Task: estimate the RPBE//rev-vdW-DF2 result for SiFN(CH3)2* dissociation to SiN(CH3)2* + F* on Si-terminated RhSi(011), a MnP-type structure indexed with b < a < c (remark: not checked against measurements).
Answer: Δ_rE for separately adsorbed species 0.39 eV

Task: estimate the PBE0-D3(BJ)//ωB97X-D3(BJ) result for the gas-phase ion-pair formation e⁻ + SiHCl2Br → SiHCl2⁺ + Br⁻ + e⁻ (remark: not checked against measurements).
Answer: thermochemical reaction threshold ΔE(0 K) 8.53 eV

Task: estimate the ωB97M-V//PBE0-D3(BJ) result for the gas-phase reaction BeH2 → BeH + H (remark: not checked against measurements).
Answer: reaction enthalpy for bond cleavage at 298 K 405.5 kJ/mol, Gibbs energy change on reaction at 298 K and 1 bar 371 kJ/mol, Gibbs energy change on reaction at 500 K and 1 bar 347 kJ/mol and Gibbs energy change on reaction at 700 K and 1 bar 322 kJ/mol

Task: estimate the harmonic transition-state theory on rev-vdW-DF2 result for the surface reaction c-C6(ads) → chain-C6(ads) on Mo(321) (chain-C6: a chain of bare carbon atoms, ring-C6: a ring of bare carbon atoms) (remark: this method missed its lab check on barriers).
Answer: log10 k_fwd (s⁻¹) at 200 °C 8.6, log10 k_fwd (s⁻¹) at 300 °C 9.4, log10 k_fwd (s⁻¹) at 400 °C 10.0 and log10 of the reverse rate constant in s⁻¹ at 300 °C -5.5

Q: What does PBE0-D3(BJ)//ωB97X-D3(BJ) give for dissociative electron ionisation of isolated Rh(SiH3)(CO)2 (products: Rh(CO)2, SiH3⁺, 2 e⁻) (remark: not checked against measurements)?
A: The thermochemical reaction threshold ΔE(0 K) is 11.01 eV.

Q: What does ωB97X-D3(BJ) give for gaseous AsHF⁺ (singlet, cation of: fluorohydridoarsenic)?
A: The distance between the arsenic and hydrogen atoms is 1.532 Å, the distance between the arsenic and fluorine atoms is 1.669 Å and the θ(F–As–H) is 95 °.

Q: What does r2SCAN+rVV10 give for a Cl atom (in CH3Cl3Mo; bonded to Mo; one of 3 alike) of the adsorbed product of the step O-MoCl4* + AlMe3 → O-MoMeCl3* + AlMe2Cl (earlier: MoCl5 binds at O-H and loses Cl as HCl) on (101)-oriented α-cristobalite SiO2 with a single-silanol surface concentration of 4.9 × 10¹⁴ cm⁻² (areal coverage of 0.61 per square nanometer) (remark: the product may have lower forms)?
A: The d(Cl–Mo) is 2.28 Å and the vertical distance above the highest heavy atom of the adsorbate-free surface is 1.4 Å.

Q: What does r2SCAN ΔSCF give for the O atom (of those within 4 Å) whose 1s level changes most at an O vacancy holding one H (charge +1) in amorphous mixed oxide of indium, gallium and zinc in the atomic proportions 3:1:2 (remark: not checked against measurements; a learned potential made the glass; without the cell's charged background, about 0.2 eV higher per unit of positive charge; some sites aren't minima in HSE06; some sites include a lasting rearrangement of the glass)?
A: The O 1s XPS binding-energy shift from the element's mean in the defect-free film (19-site average) is -0.03 eV, the O 1s chemical shift with respect to the average O 1s binding energy in the defect-free film, lowest of 19 sites is -0.83 eV and the ΔBE(O 1s) relative to the O mean in the defect-free film (max of 19 sites) is 0.71 eV.

Q: What does DFT (r2SCAN) give for a cobalt interstitial (Co_i) in baddeleyite-type hafnium(IV) oxide (net magnetization 2 μB (q = +1), 1 μB (q = 0), metastable geometry for q = +1) (remark: the host also self-traps holes; such barriers missed their lab check, and real ones can be far lower)?
A: The Marcus barrier for hole capture in charge state 0 is 1.02 eV.

Task: estimate the r2SCAN+rVV10 result for MeOH adsorbed on bare bixbyite Y2O3(111) (0.52 intact molecules per nm²) (remark: at best metastable, as a reacted form is lower in r2SCAN+rVV10).
Answer: d_min(O_ads-Y_surf) 2.43 Å, d_min(H_ads-Y_surf) 2.39 Å, shortest O-H···O hydrogen bond length, from the adsorbate's H to the acceptor 1.59 Å, maximum change in O–H bond length upon adsorption 0.061 Å, maximum change in C–O bond length upon adsorption 0.011 Å and maximum change in C–H bond length upon adsorption -0.006 Å

Task: estimate the PBE0-D3(BJ)/SMD//B3LYP-D4 with no outer waters and a literature proton hydration energy result for [In(C2H7O7P2)(H2O)4]²⁺(aq) ⇌ [In(C2H6O7P2)(H2O)4]⁺(aq) + H⁺(aq) (ligand, in any protonation state: 1-hydroxyethane-1,1-diphosphonate) (remark: the same calculation in ωB97M-V/SMD missed its lab check; the method's mean absolute error on like measurements is 4.1 log units).
Answer: pKa (25 °C) -3.3

Q: What does ωB97M-V//ωB97X-D3(BJ) give for the gas-phase dissociative electron attachment e⁻ + GaMe3(NH3) → GaMe2(NH3) + CH3⁻ (remark: not checked against measurements)?
A: The thermochemical reaction threshold ΔE(0 K) is 3.30 eV.

Q: What does DFT (r2SCAN) give for an In atom (bonded to 5 O; to 6 O without the defect; 3.38 Å from the defect) at interstitial H (charge -1; as a hydroxyl; nearest metals Zn at 2.4 Å, Zn at 2.5 Å, In at 2.5 Å, In at 2.9 Å and In at 3.3 Å) in amorphous mixed oxide of indium, gallium and zinc in the atomic proportions 5:1:3 (remark: not checked against measurements; a learned potential made the glass; it may ionize in a larger cell; metals trap two of the electrons, and in HSE06 such forms are almost never as stable as charge +1; includes a lasting rearrangement of the glass; without the cell's charged background, about 0.2 eV higher per unit of positive charge; with the core hole its sign may differ)?
A: The ΔE_B(In 1s, initial state) with respect to the pristine-film In average is 0.11 eV and the defect-induced initial-state shift in the In 1s binding energy of the same atom is 0.37 eV.

Q: What does optB88-vdW//rev-vdW-DF2 give for Nb(CO)3 adsorbed on Si-terminated NbSi2(10-12) (remark: the same calculation in rev-vdW-DF2 missed its lab check)?
A: The formation energy relative to Nb(s), CH4(g), H2O(g) and H2(g) is 3.70 eV.

Task: estimate the transition-state theory on rev-vdW-DF2//r2SCAN+rVV10 result for the reaction Ge2H6(g) → GeH3* + GeH3* (dissociative adsorption; GeH3 goes to the Ga atom and GeH3 to the Si atom) at the two atoms of one dimer (bare Si and bare Ga) on H/Si(001)-(2×1), H-covered everywhere but the reaction site (cell cross-section 2.36 nm² parallel to the surface) (remark: r2SCAN+rVV10 missed its lab check on barriers).
Answer: log rate (base 10, s⁻¹ per free site) with the gas at 1 Torr as the initial state, at 400 °C 1.1, log rate (base 10, s⁻¹ per free site) with the gas at 1 Torr as the initial state, at 600 °C 1.4, log rate (base 10, s⁻¹ per free site) with the gas at 1 Torr as the initial state, at 800 °C 1.7, log rate (base 10, s⁻¹ per free site) with the gas at 1 Torr as the initial state, at 1000 °C 1.8, log10 of the rate constant in s⁻¹ from the adsorbed state at 400 °C 8.8 and log10 of the rate constant in s⁻¹ from the adsorbed state at 600 °C 9.8

Task: estimate the r2SCAN with HSE06 band edges + a polaron self-interaction correction result for sodium replacing aluminum (NaAl) in alpha-aluminum(III) oxide (dopant-favourable growth limit, (Δμ_Na, Δμ_Al) = (-2.44, -6.62) eV with respect to the elements) (remark: not checked against measurements).
Answer: charge-state -1 formation energy (E_F at the VB maximum) 6.06 eV

Q: What does transition-state theory on HSE06-D3(BJ)//r2SCAN+rVV10 give for the reaction [C4H10O3P]H* + Hf(NMe2)4 → [C4H10O3P]Hf(NMe2)3* + HNMe2 (Hf(NMe2)4 = tetrakis(dimethylamido)hafnium) at a full inhibitor layer of butylphosphonic acid (bound by BuPO3H2 + OH* → PC4H10O3* + H2O; 4.5 per nm²) on hydroxylated m-ZrO2(-111) with 4.5 × 10¹⁴ bridging OH/cm² (1.33 nm² supercell, gas pressure 10 Pa) (remark: not checked against measurements; a product has no bond to the surface, and might desorb; an unconfirmed saddle; other bonds change too; the reference layer relaxed to a lower form; the separated products may be too high; with estimated vibrations)?
A: The log10 of the net turnover frequency in s⁻¹ at 150 °C, neglecting competing reactions is -4.3, the log10 of the net turnover frequency in s⁻¹ at 250 °C, neglecting competing reactions is -4.5 and the log10 of the net turnover frequency in s⁻¹ at 350 °C, neglecting competing reactions is -4.6.

Task: estimate the binary-encounter-Bethe (BEB) theory on Hartree-Fock orbitals with an ωB97M-V threshold result for gaseous 4-MeOC6H4NH2 (name: 4-methoxyaniline) (remark: not checked against measurements).
Answer: ⟨σ_ion v⟩ for Maxwellian electrons at kT_e = 2 eV 9.1e-16 m³/s, ⟨σ_ion v⟩ for Maxwellian electrons at kT_e = 3 eV 5.2e-15 m³/s, ⟨σ_ion v⟩ for Maxwellian electrons at kT_e = 5 eV 2.7e-14 m³/s and ⟨σ_ion v⟩ for Maxwellian electrons at kT_e = 10 eV 1.3e-13 m³/s

Task: estimate the HSE06 on r2SCAN geometries result for an O vacancy holding two H (charge +1; as two H on metals; the missing O was bonded to 1 Ga and 2 Zn; nearest metals Zn at 1.8 Å, Ga at 2.2 Å, Zn at 2.5 Å, Zn at 3.3 Å and Ga at 3.7 Å) in a-InGaZnO4 at a low density of 5.53 g/cm³ (remark: not checked against measurements; a learned potential made the glass; the structure isn't a minimum in HSE06; this form is never the stable one in HSE06).
Answer: RMS field spread σ_B of the whole In, Ga and H EPR hyperfine pattern about its center of gravity 12.4 mT, second-moment width √M_2 of the full In, Ga and H ESR hyperfine envelope omitting the nucleus with the largest share of M_2 6.7 mT and spin-density participation ratio normalised to a cell of about 170 atoms 0.057

Task: estimate the RPBE on r2SCAN geometries result for slip by 1/2[1-10] on (110) in TiC (Fm-3m) (remark: not checked against measurements).
Answer: unstable stacking fault energy γ_usf with relaxation only normal to the slip plane 2182 mJ/m²

Task: estimate the r2SCAN-D4//ωB97X-D3(BJ) result for the gas-phase dissociative electron attachment e⁻ + HfCpMe → HfCp⁻ + CH3 (remark: not checked against measurements).
Answer: thermochemical reaction threshold ΔE(0 K) 2.46 eV

Q: What does HSE06-D3(BJ)//r2SCAN+rVV10 give for the ligand transfer F* + SiCl4 → Cl* + SiFCl3, which hands Cl to a top Al atom (originally bonded to 6 F; already with 1 Cl in place of as many F) on 6-fold site of α-AlF3(01-12) (simulation cell with a 1.92 nm² cross-section parallel to the surface) (remark: r2SCAN+rVV10 missed its lab check on barriers; the product has a lower form)?
A: The overall activation barrier including product desorption (maximum energy increase from any state to a subsequent one) is 2.20 eV.

Q: What does harmonic transition-state theory on rev-vdW-DF2 give for the reaction Rh(acac)(cod)* → Rh(cyclo[CH2CH2CHCHCH2CHCHCH])(acac)* + H* on Rh(111) precovered with 3.8 NH per nm² (1.57 nm² cell, acac: acetylacetonate, cod: 1,5-cyclooctadiene) (remark: this method missed its lab check on clean surfaces' barriers; may be too fast, as any rise to the separated fragments isn't counted)?
A: The log10 k_fwd (s⁻¹) at 200 °C is 5.0, the log10 k_fwd (s⁻¹) at 300 °C is 6.4 and the log10 k_fwd (s⁻¹) at 400 °C is 7.4.

Task: estimate the HSE06-D3(BJ)//r2SCAN+rVV10 result for the reaction Ru(tmm)(CO)3 → Ru(tmm)(CO)2* + CO (Ru(tmm)(CO)3 = tricarbonyl(trimethylenemethane)ruthenium) at a full inhibitor layer of acetylacetone (enol) (bound by Hacac + OH* → C5H7O2* + H2O; 2.0 per nm²), less one molecule per cell, on amorphous TiO2 with 4.1 OH per 100 Å² of surface (cell footprint 1.46 nm²) (remark: not checked against measurements; one patch of a glass that a learned potential made).
Answer: energy change of reaction from isolated reactants to adsorbed products 0.27 eV and overall reaction energy, separated reactants to separated products 0.58 eV

Task: estimate the transition-state theory on ωB97M-V//PBE0-D3(BJ) result for the gas-phase reaction W(O)HF3 → WOF2 + HF (remark: not checked against measurements).
Answer: log10 of the first-order rate coefficient at the high-pressure limit, in s⁻¹, at 200 °C -10.1, log10 of the first-order rate coefficient at the high-pressure limit, in s⁻¹, at 300 °C -5.9 and log10 of the first-order rate coefficient at the high-pressure limit, in s⁻¹, at 400 °C -2.9

Task: estimate the r2SCAN on r2SCAN+rVV10 geometries result for a surface Si atom (bonded to H and 2 Si, and to P of the adsorbate; level with the adsorbate-free surface's top heavy atom) beside reacted PCl3 (split into Cl2P (on Si) and Cl (on Si)) on Si(100)-(2×1), with one H on each dimer atom (coverage 0.85 per nm²) (remark: other products may be lower).
Answer: Si Bader charge (ground state) 0.96 e and q_Bader(Si) with the core hole (hole charge included) -0.37 e

Task: estimate the r2SCAN+rVV10 result for a surface Ru atom (bonded to H, O and 9 Ru; 1.1 Å below the adsorbate-free surface's top heavy atom; one of 2 alike) beside reacted SiH2Cl2 (split into ClHSi (on O and Ru), H (on Ru) and Cl (on Ru)) on 0.25 ML O(hcp)/Ru(0001)-(2×2) (areal coverage of 0.99 per square nanometer) (remark: other products may be lower).
Answer: d(Ru–H) 1.94 Å, d(Ru–O) 2.00 Å, shortest Ru–Ru bond length 2.56 Å and upper end of the Ru–Ru bond-length range 2.80 Å

Task: estimate the r2SCAN + transition-state theory result for V_O in a-In-Ga-O (In:Ga = 1:1) (remark: a learned potential made the glass; not checked against measurements).
Answer: standard deviation over samples of E_a for defect diffusion, charge state +2, T from 100 to 400 °C 0.24 eV

Q: What does HSE06 on r2SCAN geometries give for an O atom (bonded to 2 In and 1 Ga; 2.80 Å from the defect) at an O vacancy holding two H (charge 0; as two H on metals; the missing O was bonded to 1 In and 2 Ga; nearest metals Ga at 1.8 Å, In at 2.2 Å, Ga at 2.5 Å, Ga at 2.9 Å and Ga at 3.5 Å) in amorphous indium gallium oxide with an atomic In:Ga ratio of 3:1 (remark: such values missed their lab check; a learned potential made the glass)?
A: The ¹⁷O quadrupole coupling C_Q (eQV_zz/h) is 4.67 MHz.

Q: What does B2GP-PLYP-D3(BJ)//ωB97X-D3(BJ) give for the gas-phase dissociative ionization e⁻ + GaMe(PH3) → GaMe⁺ + PH3 + 2 e⁻ (remark: not checked against measurements)?
A: The thermochemical reaction threshold ΔE(0 K) is 7.91 eV.

Task: estimate the RPBE//rev-vdW-DF2 result for Co(Me-amd)2 adsorbed on Si-terminated CoSi2(111) (Me-amd: N,N'-dimethylacetamidinate) (remark: the same calculation in rev-vdW-DF2 missed its lab check on binding energies).
Answer: ΔG of adsorption at 200 °C and a pressure of 10 Pa, harmonic adsorbate model 0.17 eV, ΔG of adsorption at 300 °C and a pressure of 10 Pa, harmonic adsorbate model 0.56 eV and ΔG of adsorption at 400 °C and a pressure of 10 Pa, harmonic adsorbate model 0.94 eV

Task: estimate the HSE06 on r2SCAN geometries result for an O atom (bonded to 4 Zn; 3.49 Å from the defect) at an O vacancy holding one H (charge +1; as H on metal; the missing O was bonded to 4 Zn; nearest metals Zn at 1.7 Å, Zn at 2.0 Å, Zn at 2.4 Å, Zn at 2.6 Å and Zn at 3.4 Å) in amorphous indium zinc oxide with an atomic In:Zn ratio of 1:3 (remark: such values missed their lab check; a learned potential made the glass; includes a lasting rearrangement of the glass; the sign means little, as η is near 1).
Answer: ¹⁷O quadrupole coupling C_Q (eQV_zz/h) -2.81 MHz